DFT results

We ran ωB97M-V//ωB97X-D3(BJ) on the gas-phase dissociative ionization e⁻ + SiH2(NMe2)2 → SiH(NMe2)2 + H⁺ + 2 e⁻ (remark: not checked against measurements) and found that its 0 K thermochemical limit for the reaction is 17.41 eV.

When the aqueous cleavage of the Si-N bond of Si(SiH3)(NH2)2-NHSiH3 (a cluster model of silicon-rich nitride) by water (associative pathway in pure water, 3 extra explicit H2O) is calculated with ωB97M-V/SMD//B3LYP-D4 (remark: this method missed its lab check; the change with temperature is unreliable; ωB97M-V's Si-N barriers are far below those from measured etch rates), the overall free-energy barrier ΔG‡ (80 °C, largest climb from the reactants or any earlier minimum) is 83.0 kJ/mol, the log10 of the Eyring rate constant per bond (s⁻¹) in pure water at 80 °C is 0.6, the overall free-energy barrier ΔG‡ (160 °C, largest climb from the reactants or any earlier minimum) is 97.1 kJ/mol and the log10 of the Eyring rate constant per bond (s⁻¹) in pure water at 160 °C is 1.3.